Calculations on Mn substituting for Si at the (112)[1-10] symmetric tilt grain boundary in C11b MoSi2 (substituting for Si 2.8 Å from the boundary plane, one solute atom per 0.82 nm²) with r²SCAN (remark: not checked against measurements) yield an energy change on moving the solute from a substitutional site in bulk MoSi₂ to the segregation site of -0.35 eV.